Calculated properties

KYThTiO6 in P4/nmm by r2SCAN+rVV10 -> net moment 0.00 μB/atom
LuScP2 in #123, hydrogen in an interstitial position by r2SCAN -> binding energy of one added H atom -0.97 eV, volume that one added H atom takes up 1.7 Å³, change of the cell's net moment with one H atom added 0.00 μB
ZrCoGe(201) in #62 by r2SCAN -> work function 3.86 eV
iron(III) tantalate in #13 by HSE06 -> largest atomic moment 4.06 μB, magnetisation 0.00 T, lead of parallel spins over the best other order -12 meV per magnetic atom; vs experiment: FeTaO4 (P42/mnm): ordered moment 2.96 μB (for Fe, 77 K)